formula, symmetry, case, method, remark, result, experiment
Mg₂Zn₄SeS₄Te, "P3, trigonal", -, PET-MAD-S 1.6 (machine-learned potential), -, elastic constant C44 21.02 GPa; Γ-point frequency of the computational cell's topmost phonon branch 343.2 cm⁻¹; alloy formation enthalpy from the P3 parent compounds Mg₂Zn₄S₅Te and Mg₂Zn₄Se₅Te -0.068 meV/atom; Poisson's ratio (Voigt–Reuss–Hill average) 0.321; longitudinal sound velocity vl (polycrystalline) 4.869 km/s; polycrystalline transverse sound velocity 2.498 km/s, -
SrCO₃, "Imm2, orthorhombic", -, DFT (PBEsol), -, lowest optical phonon frequency at Γ (imaginary shown as negative) 100.9 cm⁻¹; one-third of the trace of the high-frequency dielectric tensor 2.761; long-wavelength refractive index n∞ averaged over polarisation directions 1.662, SrCO3 (Pnma): refractive index 1.61 (at 589 nm)
BaPdO₃, "P6₃mc, hexagonal", "ε_[112̄0] = +2.4%, uniaxial", DFT (r2SCAN), -, ⟨ε⊥⟩ -0.482 %, -
KNa₂H₃F₆, "C2/m, monoclinic", -, DFT (r2SCAN), -, volume per atom 13.1 Å³/atom, -
Ba₄SiP, "P4/mmm, tetragonal", -, hybrid DFT (HSE06), -, elastic constant C33 56.46 GPa; elastic constant C44 8.18 GPa; Poisson's ratio (Voigt–Reuss–Hill average) 0.299; longitudinal sound velocity vl (polycrystalline) 3.250 km/s; polycrystalline transverse sound velocity 1.740 km/s; Debye temperature derived from elastic moduli 169.1 K, -
YCoAl₅, "P4/mmm, tetragonal", "ε_[100] = +3%, uniaxial", OFR2, -, "near-Fermi-level density of states (DOS, window half-width ≈ 0.2 eV) 0.279 states/eV per atom; strain energy 8.456 meV/atom; σ_uniaxial (tensile > 0) 5.638 GPa", -
NaCuHgSnSe₄, "I4̄, tetragonal", ε_biax = -1.2% in the (110) plane, DFT (r2SCAN), -, cell length c 12.57 Å; volumetric mass density 5.537 g/cm³; mean distance to the closest neighbouring atom 2.515 Å; shortest center-to-vertex distance in the Hg coordination polyhedron 2.681 Å; distance from Hg to its farthest first-shell neighbor 2.684 Å; (110) out-of-plane strain 1.123 %, -
SbTe₅, "P2/m, monoclinic", ε_biax = +1% in the (001) plane, hybrid DFT (HSE06), -, "strain energy 0.754 meV/atom; average in-plane normal stress (+ tensile, − compressive) 0.374 GPa", -
SbGaO₃, "Pcca, orthorhombic", -, WC, doubtful: it includes the strain energy of another functional's geometry, heat of formation -1.53 eV atom⁻¹, -
ordered PbS₀.₂Se₀.₆Te₀.₂, "I4mm, tetragonal", -, hybrid DFT (HSE06), -, volume per atom 30.3 Å³/atom, -
YNi₂In, "P6₃/mmc, hexagonal", -, OFR2, -, heat of formation -0.42 eV atom⁻¹, -
La₆N₂O₂Se₃S, "Cm, monoclinic", -, DD-RSH-CAM, -, calculated electronic band gap 3.20 eV, -
GaB₂P₃, "P3m1, trigonal", -, DFT (PBEsol), -, volume per atom 14.1 Å³/atom, -
Se₂S, "C2, monoclinic", ε_biax = -0.5% in the (010) plane, HSE06+D3, -, lowest optical phonon frequency at Γ (imaginary shown as negative) 86.25 cm⁻¹, -
LaIr₃Pt₂, "P6/mmm, hexagonal", -, DFT (PBEsol), -, bulk resistivity at room temperature 29.2 micro-ohm cm, -
Na2HgSiTe4, I-42m, -, DFT (PBEsol), doubtful, one-third of the trace of the high-frequency dielectric tensor 7.600; long-wavelength refractive index n∞ averaged over polarisation directions 2.757, -
Ti₆AlSi, "P6̄m2, hexagonal", -, hybrid DFT (HSE06), -, heat of formation -0.39 eV atom⁻¹, -
Nb₂AlC, "R3m, rhombohedral", -, DFT (r2SCAN), -, volumetric mass density 6.415 g/cm³; mean distance to the closest neighbouring atom 2.352 Å; lattice parameter a 3.095 Å; cell length c 21.05 Å; mean distance between the niobium site and the 3 closest atoms 2.184 Å, Nb2AlC (P63/mmc): density 6.34 g/cm³ (polycrystal)
TiSiC₂, "P6₃mc, hexagonal", -, DFT (r2SCAN), -, volume per atom 11.7 Å³/atom, -
HfTiZnIn, "P4mm, tetragonal", -, SCAN, -, "near-Fermi-level density of states (DOS, window half-width ≈ 0.2 eV) 0.935 states/eV per atom; mean Fermi velocity ⟨vF⟩ 2.700 10⁵ m/s", -
CdAlSbS, R3m, -, MGGAC, -, me* 0.22 mₑ, -
Sn₅CdSe₆, "C2/m, monoclinic", -, PET-MAD-S 1.6 (machine-learned potential), -, volume per atom 26.7 Å³/atom, -
ordered PdTe₀.₂₅Se₁.₇₅, "P3m1, trigonal", -, PET-OMAD-S (machine-learned potential), -, volume per atom 19.7 Å³/atom, -
RuS₂, "P4₂/mnm, tetragonal", -, HSE12s, -, lowest optical phonon frequency at Γ (imaginary shown as negative) -38.49 cm⁻¹, -